Computed values

Task: estimate the hybrid DFT (HSE06) result for CuAuSn6 in R-3.
Answer: E_f 0.1 eV per atom

Q: What does DFT (r2SCAN) give for TaNb2Mn3 in I4/mmm (I4/mmm order with 56% unlike pairs)?
A: The E_f is 0.0 eV per atom.

Task: estimate the hybrid DFT (HSE06) result for Cd4SSe2Te in P4/mmm (remark: doubtful: it includes the strain energy of another functional's geometry).
Answer: E_f -0.5 eV per atom

Q: What does r2SCAN-L give for V2Fe in P-3m1 (remark: doubtful: it includes the strain energy of another functional's geometry)?
A: The E_f is -0.1 eV per atom.

Task: estimate the RPA@r2SCAN result for Mo3S5Se in P3m1.
Answer: E_f -1.0 eV per atom

Task: estimate the DFT (r2SCAN) result for CrPt7 in Fm-3m.
Answer: E_f -0.2 eV per atom

Task: estimate the r2SCAN+rVV10 result for Mo2SSe3 in P1.
Answer: E_f -0.7 eV per atom

Q: What does hybrid DFT (HSE06) give for YAlCu2O2Se2 in P4mm (remark: doubtful: it includes the strain energy of another functional's geometry)?
A: The E_f is -1.7 eV per atom.

Task: estimate the AM05 result for La4InGa3O12 in P-1 (remark: doubtful: it includes the strain energy of another functional's geometry).
Answer: E_f -2.7 eV per atom

Q: What does PET-OMat-S (machine-learned potential) give for Ni4PdAl3 in P4/mmm?
A: The E_f is -0.6 eV per atom.

Task: estimate the PET-OMat-S (machine-learned potential) result for TiMnIrRu in P42/mmc.
Answer: E_f -0.5 eV per atom

Task: estimate the AM05 result for Mo4Cr3WMn4Si4 in P-43m (remark: doubtful: it includes the strain energy of another functional's geometry).
Answer: E_f -0.2 eV per atom

Q: What does MS1 give for LaCu3O4 in Pm-3n (remark: doubtful: it includes the strain energy of another functional's geometry)?
A: The E_f is -1.5 eV per atom.

Q: What does DFT (r2SCAN) give for PtCu6Tl in P-6m2?
A: The E_f is 0.0 eV per atom.

Task: estimate the hybrid DFT (HSE06) result for Mg2Y3 in P4/mmm (remark: doubtful: it includes the strain energy of another functional's geometry).
Answer: E_f -0.1 eV per atom

Q: What does mBEEF give for Sc2CrPd9 in P4/mmm (remark: doubtful: it includes the strain energy of another functional's geometry)?
A: The E_f is -0.7 eV per atom.

Q: What does DFT (PBEsol) give for TaAlN in P4/nmm?
A: The E_f is -0.7 eV per atom.

Task: estimate the hybrid DFT (HSE06) result for Ir3In4 in R-3m.
Answer: E_f -0.3 eV per atom

Q: What does MACE-MPA-0 (machine-learned potential) give for Ti2SiMoC4 in P3m1?
A: The E_f is 0.0 eV per atom.

Task: estimate the hybrid DFT (HSE06) result for RbPbBr3 in R-3c.
Answer: E_f -1.4 eV per atom

Task: estimate the PET-OMat-S (machine-learned potential) result for ZrRu8 in I4/mmm.
Answer: E_f 0.0 eV per atom

Task: estimate the MACE-MPA-0 (machine-learned potential) result for CoFe in R-3m.
Answer: E_f 0.1 eV per atom

Task: estimate the r2SCAN-L result for Y2PdAg in Fm-3m.
Answer: E_f -0.6 eV per atom

Q: What does DFT (r2SCAN) give for Mn2TiS4 in Cm?
A: The E_f is -1.2 eV per atom.

Task: estimate the RPA@PBEsol result for NaPbRhH6 in F-43m (remark: doubtful: it includes the strain energy of another functional's geometry).
Answer: E_f -0.1 eV per atom

Task: estimate the SevenNet-l3i5 (machine-learned potential) result for Cd2STe in R3m (R3m order with 38% unlike pairs).
Answer: E_f -0.5 eV per atom

Task: estimate the hybrid DFT (HSE06) result for BaHfAs2O8 in P-3m1.
Answer: E_f -2.3 eV per atom

Task: estimate the hybrid DFT (HSE06) result for Mg4Pd3Au in R-3m.
Answer: E_f -0.8 eV per atom

Q: What does DFT-LDA give for TaMoCo in I4mm (remark: doubtful: it includes the strain energy of another functional's geometry)?
A: The E_f is 0.1 eV per atom.

Task: estimate the rVV10 result for carbon disulphide in Cmce.
Answer: E_f 0.1 eV per atom

Task: estimate the MS-B86bl result for Sn2Hg2SeTe3 in R-3m (remark: doubtful: it includes the strain energy of another functional's geometry).
Answer: E_f -0.1 eV per atom

Q: What does r2SCAN+D3(BJ)+SOC give for CsZnP in P-6m2?
A: The E_f is -0.5 eV per atom.